According to TM, WMoCu2Al8 (P312) has a density of electronic states g(E) within roughly 0.4 eV on either side of the Fermi level of 0.577 states/eV per atom. At the PET-OMAD-S (machine-learned potential) level, the (110) surface of ScIrBi (F-43m) (6.8 Å slab) shows a surface energy γ of 1.12 J/m2. At the HSE06 level, Sr incorporated on the Ca sublattice in Ca<sub>2</sub>Rh<sub>3</sub>Pt (R-3m) (site fraction 1/8) shows an energy of substitution of 0.48 eV. At the SevenNet-0 (machine-learned potential) level, a neutral Al-on-Ti antisite in TiRu3Al2 (P4/mmm) (24-atom cell, from the pure elements) shows a formation energy of 0.21 eV. At the BEEF-vdW level, Y<sub>5</sub>PtSe<sub>4</sub> (Fmmm) shows a density of electronic states g(E) within roughly 0.4 eV on either side of the Fermi level of 0.567 states/eV per atom. According to rVV10, Sn incorporated on the Bi sublattice (site 2 of 3) in Bi<sub>2</sub>Te (P-3m1) (site fraction 1/24) (remark: doubtful) has an energy of substitution of -0.34 eV. At the r2SCAN level, Zn incorporated on the Ga sublattice in ordered Ga<sub>0.5</sub>Al<sub>0.5</sub>As (P-3m1) (site fraction 1/9) (remark: doubtful) shows a density of electronic states g(E) within roughly 0.4 eV on either side of the Fermi level of 0.339 states/eV per atom. According to r2SCAN, Zr<sub>3</sub>HfTi<sub>2</sub>GeSi<sub>2</sub> (Amm2) has a density of electronic states g(E) within roughly 0.4 eV on either side of the Fermi level of 0.624 states/eV per atom and a mixing energy relative to Zr<sub>3</sub>Ti<sub>3</sub>GeSi<sub>2</sub> and Zr<sub>3</sub>Hf<sub>3</sub>GeSi<sub>2</sub> in the P-62m structure of 6.136 meV atom⁻¹.